Computed values

1. orthorhombic Bi1 O4 Se2 Y3 [Amm2, orthorhombic], (010)-plane biaxial strain: +1%, cell clamped out of plane: DFT-PBEsol (remark: doubtful: the k-points may have missed a band edge, or a crossing of bands) hole mass (harmonic mean over directions) 0.699 m_e
2. ZrSn3S8 [R-3m]: MACE-MPA-0 (machine-learned potential) elastic constant C44 19.72 GPa, Poisson's ratio (Hill average) 0.247, longitudinal speed of sound in a polycrystal 4.073 km/s, transverse speed of sound in a polycrystal 2.361 km/s, elastic Debye temperature 269.9 K